cubic TiNiSi (F-43m), at 10 gigapascals by PBEsol (remark: without LO-TO splitting) => highest optical phonon frequency at Γ 375 cm⁻¹
tetragonal Ru2GeTa (P4/mmm) by r2SCAN (remark: doubtful; without LO-TO splitting) => highest optical phonon frequency at Γ 216 cm⁻¹